Simulation summary

intermetallic NbCo$_{2}$Cu [Fm$\bar{3}$m, no. 225]
functional: LAK
remark: doubtful: a missing or small moment may come from starting with too little spin, or none
volume: 13 A^3/atom

CaCu3 [R-3m]
functional: GAM
remark: doubtful: it relaxed to a cell whose proportions differ from the given one's by over 8%
volume: 19 A^3/atom

Cs2Na2TiTe4 [C222]
functional: PBEsol
volume: 41 A^3/atom

sodium tantalum bismuth oxide Na$_{3}$Ta$_{2}$BiO$_{9}$ [P$\bar{3}$m1, no. 164]
functional: HSE06
volume: 13 A^3/atom

SiGe [Imm2, no. 44], -1.6% (001) biaxial strain
functional: PBEsol
volume: 22 A^3/atom

intermetallic Nb$_{5}$Mo [Cmmm, no. 65], -1.2% uniaxial deformation along [010]
functional: PBEsol
volume: 17 A^3/atom

intermetallic Co$_{2}$Fe [C2/c, no. 15]
functional: SevenNet-0 (machine-learned potential)
volume: 11 A^3/atom

AsNS$_{2}$F$_{6}$ [C2/m, no. 12]
functional: HSE06+D3(BJ)
volume: 16 A^3/atom